Calculated properties

Crystal & Space group & System & Method & Atomic volume [Å³ per atom] \\
\hline
tetragonal TaAs & I4₁md, no. 109 & +1% uniaxial strain parallel to [100] & r2SCAN+D3(BJ)-ATM & 17.2 \\